First-principles data

Task: estimate the LDA result for a nanosheet of InGeTe3 [No. 162] (N = 4 layers) (remark: doubtful).
Answer: orientationally averaged effective hole mass (harmonic average) 0.306 m_0

Q: What does r2SCAN give for LiBaSr3Bi3O12 [No. 166]?
A: The orientationally averaged effective hole mass (harmonic average) is 1.321 m_0.

Q: What does r2SCAN give for BaSrZnP2 [No. 36]?
A: The orientationally averaged effective hole mass (harmonic average) is 0.377 m_0.

Task: estimate the PBEsol+D3(BJ) result for Bi4SSe5 [Cm].
Answer: orientationally averaged effective hole mass (harmonic average) 0.459 m_0

Q: What does PBEsol+D3 give for ordered Sr2Si0.5Ge0.5F8 [No. 12] (remark: doubtful)?
A: The orientationally averaged effective hole mass (harmonic average) is 2.815 m_0.

Q: What does r2SCAN give for Rb2IBrF2 [Cmcm]?
A: The orientationally averaged effective hole mass (harmonic average) is 1.652 m_0 and the energy of mixing ΔE_mix (reference states: RbIF and RbBrF, both in space group I4/mmm) is -16.42 meV/atom.

Task: estimate the r2SCAN+D3(BJ)-ATM result for a nanosheet of In5GaSe3S3 [No. 8] (N = 2 layers) (remark: doubtful).
Answer: orientationally averaged effective hole mass (harmonic average) 3.298 m_0

Q: What does r2SCAN give for In2SnTeO8 [Cmmm]?
A: The orientationally averaged effective hole mass (harmonic average) is 1.565 m_0.

Q: What does BEEF-vdW give for Cs4CrTe4 [No. 121]?
A: The orientationally averaged effective hole mass (harmonic average) is 2.884 m_0 and the largest atomic spin magnetic moment is 2.335 Bohr magnetons.

Task: estimate the rVV10 result for a sheet of SbSeCl [R-3m] (3 layers).
Answer: orientationally averaged effective hole mass (harmonic average) 1.707 m_0

Q: What does PBEsol give for CsK2InBr4 [I4/mmm]?
A: The orientationally averaged effective hole mass (harmonic average) is 0.444 m_0, the shear modulus (VRH average) is 6.71 GPa, the Young's modulus (Voigt–Reuss–Hill average) is 17.64 GPa, the stiffness matrix element C11 is 36.33 GPa, the stiffness matrix element C12 is 4.76 GPa and the stiffness matrix element C13 is 5.45 GPa.

Task: estimate the r2SCAN result for ordered Na1.5Li0.5MnBr2Cl2 [No. 6] (remark: doubtful).
Answer: orientationally averaged effective hole mass (harmonic average) 1.902 m_0